When GaTiO3F in P4_2/m is calculated with r²SCAN, the B_0 is 171 GPa.